DFT results

We ran r2SCAN on HSE06 geometries on oxygen at an interstitial site (O_i) in gallium mononitride (charge -1, spin 1/2, about Cs symmetry, nucleus: Ga with 4 N at 1.94 to 2.01 Å and 1 O at 2.11 Å, 1.94 Å from the atom with the most spin, mean of 2 alike) (remark: this charge is never the stable one) and found that its quadrupole coupling eQVzz/h of ⁶⁹Ga is -20.7 MHz and its net spin on the atom (in its Voronoi cell) is -0.006 electrons.